Computed values

The Zn–vacancy pair in alpha-Co (in the lowest form on its migration path) was studied in GGA-PBEsol (remark: a rival form or path lies close; the same calculation in RPBE missed its lab check), where its relaxation volume equals -1.4 Å³.
Within r2SCAN+rVV10//rev-vdW-DF2, the net ALD reaction TiBr4(g) + 3/2 Si2H6(g) → TiSi(s) + 9/2 H2(g) + 2 SiBr2(g) (remark: this method missed its lab check, putting depositions too far uphill) is found to have an electronic reaction energy of 3.26 eV, a reaction free energy with each gas at 1 bar (200 °C) of 0.78 eV, a reaction free energy with each gas at 1 bar (300 °C) of 0.32 eV and a reaction free energy with each gas at 1 bar (400 °C) of -0.15 eV.
The reaction AsH3(g) → AsH2* + H* (dissociative adsorption) at the two atoms of one dimer (bare Si and bare Si) on clean silicon (001) 2×1 surface with one gallium atom just beneath the site (2.36 nm² cell) was studied in transition-state theory on HSE06-D3(BJ)//r2SCAN+rVV10 (remark: r2SCAN+rVV10 missed its lab check on barriers; the adsorbed state is at another site), where its log10 of the rate constant of crossing the barrier in s⁻¹ (from the adsorbed state, 400 °C) equals 7.8, its log10 of the rate constant of crossing the barrier in s⁻¹ (from the adsorbed state, 600 °C) equals 8.9, its log10 of the rate constant of crossing the barrier in s⁻¹ (from the adsorbed state, 800 °C) equals 9.6 and its log10 of the rate constant of crossing the barrier in s⁻¹ (from the adsorbed state, 1000 °C) equals 10.1.
wurtzite Al0.67Sc0.33N in which Be replaces 8.33% of the cations and O replaces 8.33% of the anions (stress-free, one quasi-random Al28Sc16Be4N44O4 cell) was studied in r²SCAN (remark: not checked against measurements), where its lattice constant a equals 3.258 Å and its lattice constant c equals 4.968 Å.
NF3 on fluorinated monoclinic HfO2(-111) with 18.3 F/nm² (coverage 0.76 per nm², intact) was studied in r2SCAN+rVV10 (remark: the surface is metastable, as it has a lower form), where its deformation energy of the surface equals 0.03 eV, its deformation energy of the adsorbate equals 0.01 eV, its interaction energy of the deformed adsorbate and surface equals -0.38 eV, its nonlocal dispersion term of the adsorption energy equals -0.22 eV, its zero-point energy change on adsorption equals 0.03 eV and its highest harmonic wavenumber of the adsorbate equals 1068 cm-1.
the metathesis reaction Al(C2H5)3 + Si2H6 → AlH(C2H5)2 + CH3CH2SiH2SiH3 in the gas phase was studied in PBE0-D3(BJ)//ωB97X-D3(BJ) (remark: not checked against measurements), where its reaction enthalpy at 298 K equals -3.5 kJ/mol.
gaseous BiF4⁻ (singlet, anion of: bismuth tetrafluoride) was studied in ωB97X-D3(BJ), where its shortest Bi-F distance (center to ligand) equals 2.025 Å, its longest Bi-F distance (center to ligand) equals 2.162 Å, its smallest F-Bi-F angle equals 89 degrees and its largest F-Bi-F angle equals 179 degrees.
Within r²SCAN, Al on a lattice site next to Au on a lattice site in diamond cubic Si (net spin 1 μB at charge -1 and 0 μB at charge -2) (remark: one charge would lose its carrier to a band; such energies were too low in their lab check) is found to have a vertical emission energy if radiative (hole capture at charge -2) of 0.74 eV.
Within rev-vdW-DF2//r2SCAN+rVV10, Al2Me6 adsorbed on hydroxylated α-Al2O3(0001), with 15.3 bridging OH per nm² (coverage 0.73 per nm², intact) (remark: not checked against measurements; partly dissociated, with a bond stretched by over 18%) is found to have an adsorption energy (negative if bound) of -1.23 eV.
Within optB88-vdW//rev-vdW-DF2, the reaction 3 Rh(Me-amd)(CO)2(g) + 4/3 Si3H8(g) → Rh3Si4(s) + 3/2 CH3CHNCH3(g) + 3/2 CH3NCCH2(g) + 3 HCN(g) + 6 CO(g) + 25/3 H2(g) (Me-amd: N,N'-dimethylacetamidinate) (remark: this method missed its lab check, putting depositions too far uphill) is found to have an electronic reaction energy of 5.90 eV, a reaction free energy with each gas at 1 bar (200 °C) of -5.53 eV, a reaction free energy with each gas at 1 bar (300 °C) of -7.57 eV and a reaction free energy with each gas at 1 bar (400 °C) of -9.62 eV.
Within DFT-LDA, Ba-substituted polar orthorhombic ZrO2 with Ba on 3.12% of cation sites and 1.56% of the O sites vacant to compensate it ((111) film at -3% biaxial strain, one quasi-random Zr31BaO63 cell) (remark: not checked against measurements) is found to have a lattice constant a of 5.167 Å, a lattice constant b of 4.966 Å and a lattice constant c of 4.998 Å.
the H adatom on Cp-covered Rh(111) (2.5 Cp nm⁻²) (1.57 nm² cell) was studied in optB88-vdW//rev-vdW-DF2 (remark: the same calculation in rev-vdW-DF2 missed its lab check on clean surfaces), where its formation energy (against H2(g)) equals -0.39 eV.
the gas-phase dissociative electron attachment e⁻ + SiH3CH2SiH2Me → SiH3CHSiH2CH3 + H⁻ (parent molecule: 1,3-disilabutane) was studied in r2SCAN-D4//ωB97X-D3(BJ) (remark: not checked against measurements), where its thermochemical threshold energy at 0 K equals 3.30 eV.
the gas-phase reaction Rh(C2H4)2(acac) → Rh(C2H4)(acac) + C2H4 (acac: acetylacetonate) was studied in ωB97M-V//PBE0-D3(BJ) (remark: not checked against measurements), where its reaction enthalpy at 298 K equals 163.0 kJ/mol.
Si-terminated NiSi2(111) slab with adsorbed cyclo[C(CCH2)CCHCHCH] was studied in rev-vdW-DF2, where its shortest bond from adsorbate C to surface Si equals 1.90 Å, its shortest bond from adsorbate C to surface Ni equals 2.13 Å and its longest C-C bond length within the adsorbate equals 1.50 Å.
Within r2SCAN-D4//ωB97X-D3(BJ), the metathesis reaction Si(CH3)4 + Zn(C2H5)2 → Si(CH2CH3)(CH3)3 + Zn(C2H5)(CH3) in the gas phase (remark: not checked against measurements) is found to have an activation enthalpy at 298 K (from separated reactants, singlet path) of 194.6 kJ/mol.